Calculated properties

r²SCAN gives a Ga atom (bonded to 4 O; 2.46 Å from the defect) at an O vacancy holding two H (charge +2; as one H on metal and a hydroxyl; the missing O was bonded to 2 In, 1 Ga and 1 Zn; nearest metals Ga at 1.9 Å, Zn at 2.1 Å, In at 2.3 Å, In at 2.5 Å and Zn at 3.3 Å) in amorphous InGaZnO4 (cooled at 3 K/ps) (remark: such values missed their lab check; a learned potential made the glass) a ⁷¹Ga quadrupolar coupling constant C_Q of 19.3 MHz and an electric field gradient asymmetry parameter of 0.21. HSE06 on r2SCAN geometries gives a Ga atom (bonded to 4 O; 2.72 Å from the defect) at an O vacancy (charge +2; the missing O was bonded to 2 In, 1 Ga and 1 Zn; nearest metals Zn at 2.1 Å, In at 2.5 Å, In at 2.5 Å, Ga at 2.7 Å and In at 3.5 Å) in amorphous In-Ga-Zn oxide (In:Ga:Zn = 3:1:1) (remark: such values missed their lab check; a learned potential made the glass; includes a lasting rearrangement of the glass) a ⁷¹Ga quadrupolar coupling constant C_Q of 22.9 MHz. LAK on r2SCAN geometries predicts that a Ga atom (bonded to 4 O; 3.41 Å from the defect) at an O vacancy (charge 0; the missing O was bonded to 2 In and 1 Ga; nearest metals Ga at 1.6 Å, In at 1.9 Å, In at 2.4 Å, Ga at 3.0 Å and Ga at 3.4 Å) in amorphous In-Ga oxide (In:Ga = 1:2) (remark: such values missed their lab check; a learned potential made the glass) has a ⁷¹Ga quadrupolar coupling constant C_Q of 16.5 MHz. r²SCAN gives a Ga atom (bonded to 4 O; 3.05 Å from the defect) at an O vacancy (charge 0; the missing O was bonded to 1 Ga and 3 Zn; nearest metals Zn at 2.1 Å, Zn at 2.1 Å, Zn at 2.5 Å, Ga at 2.6 Å and Ga at 3.1 Å) in amorphous mixed oxide of indium, gallium and zinc in the atomic proportions 1:3:6 (remark: such values missed their lab check; a learned potential made the glass) a ⁷¹Ga quadrupolar coupling constant C_Q of 23.8 MHz and an electric field gradient asymmetry parameter of 0.42. r2SCAN with semicore states gives a Ga atom (bonded to 4 O at 1.80 to 1.88 Å) (the higher in coupling of 2 such) in indium gallium oxide (amorphous, 1 In per 5 Ga) (defect-free quenched configuration #1) (remark: such values missed their lab check; a learned potential made the glass) a ⁷¹Ga quadrupolar coupling constant C_Q of -17.5 MHz. r²SCAN gives a Ga atom (bonded to 4 O; 3.77 Å from the defect) at interstitial H (charge -1; as H on metal; nearest metals Zn at 1.7 Å, Zn at 1.7 Å, In at 2.5 Å, Ga at 3.0 Å and Zn at 3.2 Å) in amorphous mixed oxide of indium, gallium and zinc in the atomic proportions 2:1:1 (remark: such values missed their lab check; a learned potential made the glass; usually not the lowest form at this charge) a ⁷¹Ga quadrupolar coupling constant C_Q of 22.6 MHz and an electric field gradient asymmetry parameter of 0.67. r²SCAN predicts that a Ga atom (bonded to 5 O; to 4 O without the defect; 2.47 Å from the defect) at interstitial H (charge +1; as a hydroxyl; nearest metals Ga at 2.3 Å, Ga at 2.4 Å, Ga at 2.5 Å, Ga at 2.5 Å and Ga at 3.1 Å) in gallium zinc oxide (amorphous, 5 Ga per 1 Zn) (remark: such values missed their lab check; a learned potential made the glass) has a ⁷¹Ga quadrupolar coupling constant C_Q of 23.1 MHz and an electric field gradient asymmetry parameter of 0.15. r²SCAN gives a Ga atom (bonded to 4 O; 3.79 Å from the defect) at an O vacancy holding one H (charge -1; as H on metal; the missing O was bonded to 3 Ga; nearest metals Ga at 1.8 Å, Ga at 1.9 Å, Ga at 2.4 Å, Ga at 3.3 Å and Ga at 3.6 Å) in amorphous Ga2O3 (remark: such values missed their lab check; a learned potential made the glass; metals trap two of the electrons, and in HSE06 such forms are almost never as stable as charge +1; the sign means little, as η is near 1) a ⁷¹Ga quadrupolar coupling constant C_Q of -18.5 MHz and an electric field gradient asymmetry parameter of 0.92. HSE06 on r2SCAN geometries predicts that a Ga atom (bonded to 5 O at 1.84 to 2.28 Å) in amorphous mixed oxide of indium, gallium and zinc in the atomic proportions 2:1:2 (defect-free quenched configuration #4) (remark: such values missed their lab check; a learned potential made the glass) has a ⁷¹Ga quadrupolar coupling constant C_Q of -23.0 MHz. LAK on r2SCAN geometries predicts that a Ga atom (bonded to 4 O; 3.77 Å from the defect) at an O vacancy (charge +2; the missing O was bonded to 1 In and 3 Zn; nearest metals Zn at 2.0 Å, Zn at 2.0 Å, Zn at 2.3 Å, In at 2.4 Å and In at 3.3 Å) in amorphous In-Ga-Zn oxide (In:Ga:Zn = 1:1:2) (remark: such values missed their lab check; a learned potential made the glass; includes a lasting rearrangement of the glass) has a ⁷¹Ga quadrupolar coupling constant C_Q of -3.0 MHz. LAK on r2SCAN geometries gives a Ga atom (bonded to 4 O; 2.87 Å from the defect) at interstitial H (charge -1; as H on metal; nearest metals Ga at 1.6 Å, Zn at 1.8 Å, Zn at 2.8 Å, Ga at 2.9 Å and Ga at 2.9 Å) in gallium zinc oxide (amorphous, 1 Ga per 2 Zn) (remark: such values missed their lab check; a learned potential made the glass; usually not the lowest form at this charge) a ⁷¹Ga quadrupolar coupling constant C_Q of 19.6 MHz. HSE06 on r2SCAN geometries gives a Ga atom (bonded to 4 O; 3.67 Å from the defect) at an O vacancy (charge 0; the missing O was bonded to 3 Ga; nearest metals Ga at 1.4 Å, Ga at 1.6 Å, Ga at 3.3 Å, Zn at 3.3 Å and Zn at 3.3 Å) in amorphous mixed oxide of indium, gallium and zinc in the atomic proportions 1:3:2 (remark: such values missed their lab check; a learned potential made the glass; the sign means little, as η is near 1) a ⁷¹Ga quadrupolar coupling constant C_Q of 8.0 MHz. LAK on r2SCAN geometries gives a Ga atom (bonded to 4 O; 3.58 Å from the defect) at an O vacancy holding one H (charge -1; as H on metal; the missing O was bonded to 2 In and 2 Ga; nearest metals In at 2.0 Å, In at 2.3 Å, Ga at 2.3 Å, Ga at 2.3 Å and In at 2.9 Å) in amorphous mixed oxide of indium, gallium and zinc in the atomic proportions 3:2:1 (remark: such values missed their lab check; a learned potential made the glass; it may ionize in a larger cell; metals trap two of the electrons, and in HSE06 such forms are almost never as stable as charge +1) a ⁷¹Ga quadrupolar coupling constant C_Q of 25.0 MHz. r2SCAN with semicore states gives a Ga atom (bonded to 4 O at 1.83 to 1.87 Å) (the lower in coupling of 2 such) in gallium zinc oxide (amorphous, 1 Ga per 1 Zn) (defect-free quenched configuration #1) (remark: such values missed their lab check; a learned potential made the glass) a ⁷¹Ga quadrupolar coupling constant C_Q of -16.1 MHz. r²SCAN gives a Ga atom (bonded to 4 O; to 5 O without the defect; 2.23 Å from the defect) at an O vacancy holding two H (charge +2; as one H on metal and a hydroxyl; the missing O was bonded to 2 In and 2 Ga; nearest metals Ga at 2.0 Å, In at 2.2 Å, Ga at 2.2 Å, In at 2.7 Å and Ga at 3.4 Å) in indium gallium oxide (amorphous, 3 In per 1 Ga) (remark: such values missed their lab check; a learned potential made the glass) a ⁷¹Ga quadrupolar coupling constant C_Q of 36.2 MHz and an electric field gradient asymmetry parameter of 0.78. r²SCAN predicts that a Ga atom (bonded to 4 O; 3.55 Å from the defect) (the higher in coupling of 2 such) at an O vacancy holding two H (charge +2; as one H on metal and a hydroxyl; the missing O was bonded to 3 Ga; nearest metals Ga at 1.6 Å, Ga at 2.0 Å, Ga at 2.3 Å, Zn at 3.1 Å and Ga at 3.2 Å) in amorphous Ga-Zn oxide (Ga:Zn = 2:1) (remark: such values missed their lab check; a learned potential made the glass) has a ⁷¹Ga quadrupolar coupling constant C_Q of 19.9 MHz and an electric field gradient asymmetry parameter of 0.23. LAK on r2SCAN geometries gives a Ga atom (bonded to 4 O; 3.23 Å from the defect) at interstitial H (charge -1; as a hydroxyl; nearest metals In at 2.4 Å, Zn at 2.6 Å, In at 2.8 Å, In at 2.8 Å and In at 3.1 Å) in amorphous mixed oxide of indium, gallium and zinc in the atomic proportions 4:1:1 (remark: such values missed their lab check; a learned potential made the glass; metals trap two of the electrons, and in HSE06 such forms are almost never as stable as charge +1; includes a lasting rearrangement of the glass) a ⁷¹Ga quadrupolar coupling constant C_Q of 18.2 MHz.